clean (101) facet of anatase-phase TiO2, ordered monolayer of the thiol C11H24OS (R-SH → RS* + H*, R = 11-hydroxyundecyl, H* on a surface anion), surface density 5.17 molecules per nm², 2 in each cell; rev-vdW-DF2 (remark: this kind of calculation missed its lab check; protons moved, so the layer isn't quite the equation's product); monolayer thickness (from the uncoated surface's top atom to the molecules', not counting H): 14.8 Å
OH-terminated a-SiO2, 4.1 OH/nm², etch step (*O)2Si(OH)2 + HCl(g) → (*O)SiCl(OH)2 + *OH (HCl breaking the Si-O back bond), Si site with initial Si–O bond lengths of 1.60, 1.63, 1.64 and 1.64 Å, cell area 1.45 nm²; r2SCAN+rVV10 (remark: one patch of a glass that a learned potential made; one site of one small amorphous model; the surface is metastable, as it has a lower form); length of the new Si-Cl bond in the product: 2.09 Å; length of the new O-H bond in the product: 0.96 Å
Cl interstitial defect in amorphous InGaZnO4, cooling rate = 270 K/ps, average over sites, Fermi energy at the conduction band bottom, with respect to ½Cl2; DFT (r2SCAN) (remark: a learned potential made the glass; not checked against measurements); formation energy (charge -1): -1.18 eV
the reaction RuCp2* + H* → Ru(Cp)* + CpH* on Ru(0001); optB88-vdW//rev-vdW-DF2 (remark: the same calculation in rev-vdW-DF2 missed its lab check; the path may rise further; only an estimate, as no saddle converged); activation barrier from the separately adsorbed reactants: 0.80 eV
beta-Ga2O3 (space group C2/m, No. 12), O self-interstitial next to Ti substituting for Ga, charge +1, at a 6-fold site of Ga and a 3-fold site of O, C1 symmetry, atom: the defect's O, with 1 O, 1 Ti and 1 Ga as neighbours; DFT (r2SCAN); on-site force constant (stiffest axis, with all other atoms held): 21.8 eV/Å²; on-site force constant (middle axis, with all other atoms held): 10.5 eV/Å²; on-site force constant (softest axis, with all other atoms held): 5.44 eV/Å²
CCHCH2CCCH2CH2CHO/Ir(211) adsorption system; RPBE//rev-vdW-DF2 (remark: the same calculation in rev-vdW-DF2 missed its lab check); formation energy (against CH4(g), H2O(g) and H2(g)): 9.59 eV
W (space group Im-3m), In on W's site at the top of the slip by 1/2[1-11] on (110); DFT (r2SCAN) (remark: not checked against measurements); segregation energy (on the site nearest the fault plane, negative if bound): -0.904 eV; change in the fault energy per 1% of sites (estimated for a dilute random solution): -37.6 mJ/m²
clean (110)-oriented RuAl surface, C atom (in C2H5Ga; bonded to 2 H, C and Ga) of reacted GaEt3 (split into C2H5Ga (on Al and Ru) and 2 × C2H5 (on Ru)), surface coverage 1.00 nm⁻²; r2SCAN ΔSCF on r2SCAN+rVV10 geometries (remark: its lab check passed, but had no case like this; other products may be lower); core-level C 1s binding energy (from the Fermi level, calibrated to one measured line): 283.91 eV